ZnYGaSe2STe (space group P1) by TASK -> orientationally averaged effective hole mass (harmonic average) 0.554 m0
monoclinic InK₂TlCl₄ (space group No. 10) by PBEsol (remark: doubtful) -> orientationally averaged effective hole mass (harmonic average) 2.654 m0